Simulation summary

According to PET-OMAD-S (machine-learned potential), SrLaAgIn in F-43m, #216 has a polycrystalline longitudinal sound velocity of 3.122 km/s, an isotropic aggregate VS of 1.546 km/s and a ΘD (elastic) of 167.8 K.

At the DFT-PBEsol level, Zr4Ti3VAs4 in C2/m, #12 shows a polycrystalline longitudinal sound velocity of 6.099 km/s, an isotropic aggregate VS of 3.384 km/s and a ΘD (elastic) of 437.0 K.